Simulation summary

Task: estimate the DFT (r2SCAN) result for a Ga atom (with a share of the trapped electrons; neighbours O at 1.84, 1.96 and 2.04 Å; nearest metal In at 2.66 Å; 1.62 Å from the defect) at an O vacancy with one H 3.4 Å away (charge -1; as H on metal; the missing O was bonded to 3 In and 1 Zn; the metals nearest to the vacant site are Ga at 1.6 Å, In at 1.7 Å, In at 2.4 Å, Zn at 3.0 Å and In at 3.6 Å) in amorphous oxide with a metal composition of In:Ga:Zn = 2:1:1 (remark: not checked against measurements; a learned potential made the glass; metals trap two of the electrons, and in HSE06 such forms are almost never as stable as charge +1; without the cell's charged background, about 0.2 eV higher per unit of positive charge; with the core hole its sign may differ).
Answer: initial-state Ga 1s core-level binding energy shift relative to the Ga average in the defect-free film 0.26 eV and initial-state Ga 1s core-level binding energy shift relative to the same atom in the defect-free structure 0.21 eV

Q: What does DFT (r2SCAN) give for a Ga atom (bonded to 4 O; 3.88 Å from the defect) at an O vacancy (charge +2; the missing O was bonded to 2 Ga and 1 Zn; nearest metals Zn at 1.7 Å, Ga at 2.2 Å, Ga at 2.6 Å, Ga at 3.1 Å and Zn at 3.1 Å) in amorphous GaZnO_x (Ga/Zn = 2/1) (remark: not checked against measurements; a learned potential made the glass; includes a lasting rearrangement of the glass; without the cell's charged background, about 0.2 eV higher per unit of positive charge; with the core hole its sign may differ)?
A: The initial-state Ga 1s core-level binding energy shift relative to the Ga average in the defect-free film is 0.03 eV and the initial-state Ga 1s core-level binding energy shift relative to the same atom in the defect-free structure is -0.05 eV.

Q: What does DFT (r2SCAN) give for a Ga atom (bonded to 4 O; 3.10 Å from the defect) at interstitial H (charge -1; as H on metal; nearest metals Zn at 1.5 Å, Zn at 2.0 Å, Zn at 2.7 Å, Zn at 2.8 Å and Zn at 3.0 Å) in amorphous Ga-Zn oxide (Ga:Zn = 1:5) (remark: not checked against measurements; a learned potential made the glass; usually not the lowest form at this charge; without the cell's charged background, about 0.2 eV higher per unit of positive charge; with the core hole its sign may differ)?
A: The initial-state Ga 1s core-level binding energy shift relative to the Ga average in the defect-free film is 0.22 eV and the initial-state Ga 1s core-level binding energy shift relative to the same atom in the defect-free structure is 0.03 eV.

Q: What does DFT (r2SCAN) give for a Ga atom (bonded to 4 O; 2.82 Å from the defect) at an O vacancy holding one H (charge +1; as H on metal; the missing O was bonded to 1 In, 2 Ga and 1 Zn; nearest metals Ga at 1.8 Å, In at 2.3 Å, Ga at 2.8 Å, Zn at 2.9 Å and Zn at 3.2 Å) in amorphous oxide with a metal composition of In:Ga:Zn = 1:4:1 (remark: not checked against measurements; a learned potential made the glass; without the cell's charged background, about 0.2 eV higher per unit of positive charge; with the core hole its sign may differ)?
A: The initial-state Ga 1s core-level binding energy shift relative to the Ga average in the defect-free film is 0.48 eV and the initial-state Ga 1s core-level binding energy shift relative to the same atom in the defect-free structure is 0.29 eV.

Q: What does DFT (r2SCAN) give for a Ga atom (bonded to 4 O; 3.53 Å from the defect) at an O vacancy (charge 0; the missing O was bonded to 1 In and 2 Ga; nearest metals Ga at 1.5 Å, In at 2.1 Å, Ga at 2.1 Å, In at 3.0 Å and In at 3.5 Å) in amorphous InGaO_x (In/Ga = 2/1) (remark: not checked against measurements; a learned potential made the glass; with the core hole its sign may differ)?
A: The initial-state Ga 1s core-level binding energy shift relative to the Ga average in the defect-free film is 0.38 eV and the initial-state Ga 1s core-level binding energy shift relative to the same atom in the defect-free structure is 0.12 eV.

Task: estimate the DFT (r2SCAN) result for a Ga atom (with a share of the trapped electrons; neighbours O at 1.89, 1.89 and 1.94 Å; nearest metal Ga at 2.39 Å; 2.52 Å from the defect) at an O vacancy (charge 0; the missing O was bonded to 3 Ga; nearest metals Ga at 1.6 Å, Ga at 2.5 Å, Zn at 2.6 Å, Ga at 2.6 Å and Ga at 3.3 Å) in amorphous In-Ga-Zn oxide (In:Ga:Zn = 1:3:2) (remark: not checked against measurements; a learned potential made the glass; with the core hole its sign may differ).
Answer: initial-state Ga 1s core-level binding energy shift relative to the Ga average in the defect-free film 0.27 eV and initial-state Ga 1s core-level binding energy shift relative to the same atom in the defect-free structure -0.29 eV

Task: estimate the DFT (r2SCAN) result for a Ga atom (bonded to 4 O; 3.29 Å from the defect) at an O vacancy (charge +2; the missing O was bonded to 2 In and 1 Ga; nearest metals Ga at 1.7 Å, In at 2.1 Å, In at 2.3 Å, In at 3.2 Å and Ga at 3.3 Å) in amorphous oxide with a metal composition of In:Ga:Zn = 3:1:1 (remark: not checked against measurements; a learned potential made the glass; without the cell's charged background, about 0.2 eV higher per unit of positive charge; with the core hole its sign may differ).
Answer: initial-state Ga 1s core-level binding energy shift relative to the Ga average in the defect-free film 0.51 eV and initial-state Ga 1s core-level binding energy shift relative to the same atom in the defect-free structure -0.07 eV

Q: What does DFT (r2SCAN) give for a Ga atom (bonded to 4 O; 3.29 Å from the defect) at interstitial H (charge -1; as H on metal; nearest metals Ga at 1.6 Å, Ga at 2.8 Å, Ga at 2.9 Å, Ga at 3.0 Å and Ga at 3.2 Å) in amorphous-phase Ga2O3 (remark: not checked against measurements; a learned potential made the glass; usually not the lowest form at this charge; without the cell's charged background, about 0.2 eV higher per unit of positive charge; with the core hole its sign may differ)?
A: The initial-state Ga 1s core-level binding energy shift relative to the Ga average in the defect-free film is 0.38 eV and the initial-state Ga 1s core-level binding energy shift relative to the same atom in the defect-free structure is -0.14 eV.

Q: What does DFT (r2SCAN) give for a Ga atom (bonded to 4 O; 3.94 Å from the defect) at an O vacancy with one H 3.5 Å away (charge -1; as H on metal; the missing O was bonded to 1 In and 2 Ga; the metals nearest to the vacant site are In at 1.5 Å, Ga at 1.7 Å, In at 2.6 Å, Ga at 2.9 Å and Ga at 3.2 Å) in amorphous oxide with a metal composition of In:Ga:Zn = 1:2:1 (remark: not checked against measurements; a learned potential made the glass; metals trap two of the electrons, and in HSE06 such forms are almost never as stable as charge +1; without the cell's charged background, about 0.2 eV higher per unit of positive charge; with the core hole its sign may differ)?
A: The initial-state Ga 1s core-level binding energy shift relative to the Ga average in the defect-free film is -0.14 eV and the initial-state Ga 1s core-level binding energy shift relative to the same atom in the defect-free structure is 0.09 eV.

Task: estimate the DFT (r2SCAN) result for a Ga atom (bonded to 4 O; 1.79 Å from the defect) at an O vacancy (charge +2; the missing O was bonded to 1 In and 3 Ga; nearest metals Ga at 1.8 Å, Ga at 2.3 Å, In at 2.8 Å, Ga at 3.2 Å and Ga at 3.5 Å) in amorphous InGaO_x (In/Ga = 1/2) (remark: not checked against measurements; a learned potential made the glass; without the cell's charged background, about 0.2 eV higher per unit of positive charge; with the core hole its sign may differ).
Answer: initial-state Ga 1s core-level binding energy shift relative to the Ga average in the defect-free film 0.32 eV and initial-state Ga 1s core-level binding energy shift relative to the same atom in the defect-free structure -0.03 eV

Q: What does DFT (r2SCAN) give for a Ga atom (bonded to 4 O; 2.86 Å from the defect) at interstitial H (charge -1; as H on metal; nearest metals Ga at 1.7 Å, Ga at 1.9 Å, Ga at 2.8 Å, Ga at 2.9 Å and In at 3.3 Å) in amorphous oxide with a metal composition of In:Ga:Zn = 3:2:1 (remark: not checked against measurements; a learned potential made the glass; usually not the lowest form at this charge; without the cell's charged background, about 0.2 eV higher per unit of positive charge; with the core hole its sign may differ)?
A: The initial-state Ga 1s core-level binding energy shift relative to the Ga average in the defect-free film is -0.04 eV and the initial-state Ga 1s core-level binding energy shift relative to the same atom in the defect-free structure is -0.10 eV.

Task: estimate the DFT (r2SCAN) result for a Ga atom (bonded to 5 O; 3.53 Å from the defect) at an O vacancy holding one H (charge -1; as H on metal; the missing O was bonded to 3 In and 1 Ga; nearest metals Ga at 1.7 Å, In at 2.0 Å, In at 2.4 Å, In at 2.7 Å and In at 2.9 Å) in amorphous InGaO_x (In/Ga = 1/1) (remark: not checked against measurements; a learned potential made the glass; the structure isn't a minimum in HSE06; it may ionize in a larger cell; metals trap two of the electrons, and in HSE06 such forms are almost never as stable as charge +1; without the cell's charged background, about 0.2 eV higher per unit of positive charge; with the core hole its sign may differ).
Answer: initial-state Ga 1s core-level binding energy shift relative to the Ga average in the defect-free film -0.18 eV and initial-state Ga 1s core-level binding energy shift relative to the same atom in the defect-free structure -0.15 eV

Task: estimate the DFT (r2SCAN) result for a Ga atom (neighbours O at 1.85, 1.85 and 1.86 Å; H at 1.61 Å; nearest metal In at 3.03 Å; 1.61 Å from the defect) at an O vacancy holding one H (charge +1; as H on metal; the missing O was bonded to 2 Ga and 1 Zn; nearest metals Ga at 1.7 Å, Zn at 2.1 Å, Ga at 2.8 Å, Zn at 2.9 Å and In at 3.4 Å) in amorphous In-Ga-Zn oxide (In:Ga:Zn = 2:1:2) (remark: not checked against measurements; a learned potential made the glass; includes a lasting rearrangement of the glass; without the cell's charged background, about 0.2 eV higher per unit of positive charge; with the core hole its sign may differ).
Answer: initial-state Ga 1s core-level binding energy shift relative to the Ga average in the defect-free film 0.64 eV and initial-state Ga 1s core-level binding energy shift relative to the same atom in the defect-free structure 0.51 eV

Task: estimate the DFT (r2SCAN) result for a Ga atom (neighbours O at 1.87, 1.94, 1.95, 1.96 and 2.06 Å; nearest metal Ga at 2.77 Å) in amorphous oxide with a metal composition of In:Ga:Zn = 1:1:2 (quenched sample no. 8, free of defects) (remark: not checked against measurements; a learned potential made the glass).
Answer: initial-state Ga 1s core-level binding energy shift relative to the Ga average in the defect-free film 0.04 eV

Q: What does DFT (r2SCAN) give for a Ga atom (with a share of the trapped electrons; neighbours O at 1.96, 1.97 and 1.97 Å; nearest metal Zn at 2.41 Å; 2.56 Å from the defect) at interstitial H (charge -1; as a hydroxyl; nearest metals Zn at 2.4 Å, Ga at 2.5 Å, Ga at 2.6 Å, Zn at 2.7 Å and Ga at 3.0 Å) in amorphous GaZnO_x (Ga/Zn = 1/1) (remark: not checked against measurements; a learned potential made the glass; metals trap two of the electrons; includes a lasting rearrangement of the glass; without the cell's charged background, about 0.2 eV higher per unit of positive charge; with the core hole its sign may differ)?
A: The initial-state Ga 1s core-level binding energy shift relative to the Ga average in the defect-free film is 0.25 eV and the initial-state Ga 1s core-level binding energy shift relative to the same atom in the defect-free structure is 0.30 eV.

Task: estimate the DFT (r2SCAN) result for a Ga atom (bonded to 5 O; 3.58 Å from the defect) at an O vacancy holding one H (charge +1; as H on metal; the missing O was bonded to 4 Ga; nearest metals Ga at 1.9 Å, Ga at 2.2 Å, Ga at 2.3 Å, Ga at 2.5 Å and Ga at 3.3 Å) in amorphous InGaO_x (In/Ga = 1/5) (remark: not checked against measurements; a learned potential made the glass; without the cell's charged background, about 0.2 eV higher per unit of positive charge; with the core hole its sign may differ).
Answer: initial-state Ga 1s core-level binding energy shift relative to the Ga average in the defect-free film -0.05 eV and initial-state Ga 1s core-level binding energy shift relative to the same atom in the defect-free structure 0.19 eV

Task: estimate the DFT (r2SCAN) result for a Ga atom (bonded to 5 O; to 6 O without the defect; 1.98 Å from the defect) at an O vacancy (charge +2; the missing O was bonded to 3 Ga; nearest metals Ga at 2.0 Å, Ga at 2.1 Å, Ga at 2.7 Å, Ga at 2.9 Å and Ga at 3.3 Å) in amorphous GaZnO_x (Ga/Zn = 5/1) (remark: not checked against measurements; a learned potential made the glass; includes a lasting rearrangement of the glass; without the cell's charged background, about 0.2 eV higher per unit of positive charge; with the core hole its sign may differ).
Answer: initial-state Ga 1s core-level binding energy shift relative to the Ga average in the defect-free film -0.04 eV and initial-state Ga 1s core-level binding energy shift relative to the same atom in the defect-free structure -0.08 eV

Task: estimate the DFT (r2SCAN) result for a Ga atom (with a share of the trapped electrons; neighbours O at 1.88, 1.89 and 1.90 Å; nearest metal In at 2.73 Å; 1.61 Å from the defect) at an O vacancy (charge 0; the missing O was bonded to 2 In and 1 Ga; nearest metals Ga at 1.6 Å, In at 1.8 Å, In at 2.5 Å, In at 3.3 Å and In at 3.5 Å) in amorphous oxide with a metal composition of In:Ga:Zn = 4:1:1 (remark: not checked against measurements; a learned potential made the glass; with the core hole its sign may differ).
Answer: initial-state Ga 1s core-level binding energy shift relative to the Ga average in the defect-free film 0.12 eV and initial-state Ga 1s core-level binding energy shift relative to the same atom in the defect-free structure 0.34 eV

Task: estimate the DFT (r2SCAN) result for a Ga atom (bonded to 5 O; 3.64 Å from the defect) at interstitial H (charge +1; as a hydroxyl; nearest metals Ga at 2.4 Å, Zn at 2.5 Å, In at 2.9 Å, Zn at 3.0 Å and Ga at 3.3 Å) in a-InGaZnO4 cooled at a rate of 3 × 10¹² K/s (remark: not checked against measurements; a learned potential made the glass; without the cell's charged background, about 0.2 eV higher per unit of positive charge; with the core hole its sign may differ).
Answer: initial-state Ga 1s core-level binding energy shift relative to the Ga average in the defect-free film -0.14 eV and initial-state Ga 1s core-level binding energy shift relative to the same atom in the defect-free structure 0.01 eV

Task: estimate the DFT (r2SCAN) result for a Ga atom (bonded to 5 O; 3.25 Å from the defect) at interstitial H (charge -1; as H on metal; nearest metals In at 1.9 Å, In at 2.0 Å, Ga at 3.0 Å, Ga at 3.2 Å and In at 3.4 Å) in amorphous oxide with a metal composition of In:Ga:Zn = 2:3:1 (remark: not checked against measurements; a learned potential made the glass; the structure isn't a minimum in HSE06; usually not the lowest form at this charge; without the cell's charged background, about 0.2 eV higher per unit of positive charge; with the core hole its sign may differ).
Answer: initial-state Ga 1s core-level binding energy shift relative to the Ga average in the defect-free film -0.30 eV and initial-state Ga 1s core-level binding energy shift relative to the same atom in the defect-free structure -0.32 eV

Task: estimate the DFT (r2SCAN) result for a Ga atom (bonded to 4 O; 3.68 Å from the defect) at interstitial H (charge -1; as a hydroxyl; nearest metals Ga at 2.7 Å, Ga at 2.7 Å, In at 2.8 Å, In at 2.8 Å and Ga at 3.2 Å) in amorphous InGaO_x (In/Ga = 3/1) (remark: not checked against measurements; a learned potential made the glass; metals trap two of the electrons, and in HSE06 such forms are almost never as stable as charge +1; includes a lasting rearrangement of the glass; without the cell's charged background, about 0.2 eV higher per unit of positive charge; with the core hole its sign may differ).
Answer: initial-state Ga 1s core-level binding energy shift relative to the Ga average in the defect-free film 0.06 eV and initial-state Ga 1s core-level binding energy shift relative to the same atom in the defect-free structure -0.01 eV

Q: What does DFT (r2SCAN) give for a Ga atom (bonded to 4 O and 1 H; to 4 O without the defect; 1.74 Å from the defect) at interstitial H (charge -1; as H on metal; nearest metals Zn at 1.7 Å, Ga at 1.7 Å, Zn at 2.5 Å, Zn at 2.9 Å and Zn at 3.1 Å) in amorphous oxide with a metal composition of In:Ga:Zn = 1:3:6 (remark: not checked against measurements; a learned potential made the glass; usually not the lowest form at this charge; without the cell's charged background, about 0.2 eV higher per unit of positive charge; with the core hole its sign may differ)?
A: The initial-state Ga 1s core-level binding energy shift relative to the Ga average in the defect-free film is -0.56 eV and the initial-state Ga 1s core-level binding energy shift relative to the same atom in the defect-free structure is -0.17 eV.